crystal  symmetry  case  method  remark  result
Ca₄AgSnN₂  No. 38  -  PET-OMAD-S (machine-learned potential)  -  Hill shear modulus 28.59 GPa; polycrystalline Young's modulus (Hill) 72.08 GPa; ν (Hill average) 0.261; aggregate compressional wave velocity V_P 4.590 km/s; polycrystalline transverse sound velocity 2.611 km/s; Debye temperature from elastic constants 315.5 K
C₁₆H₄F₆P₂Se₂  No. 2  -  DFT-LDA  -  m_h* (harmonic average over directions) 2.637 mₑ
SrFe₂S₆  No. 162  -  DFT-LDA  doubtful: it includes the strain energy of another functional's geometry  heat of formation -0.9 eV/atom
NiCu₅  No. 65  at 2.5 GPa  r2SCAN meta-GGA  -  calculated band-gap energy 0.0 eV
Nb₄Si₃  No. 139  -  PET-OMat-S (machine-learned potential)  -  cell volume per atom 16 Å^3/atom
CuSnBi  No. 166  -  rVV10  -  heat of formation 0.1 eV/atom
C4H12F2CuN20  P4nc  -  PBEsol+D3(BJ)  -  largest local spin magnetic moment μ_spin 0.614 Bohr magnetons
Ba2MnSe4  Fmmm  -3% uniaxial strain along [100], other dimensions held  HSE06 hybrid DFT  not the ground state  net magnetization 0.0 μ_B/atom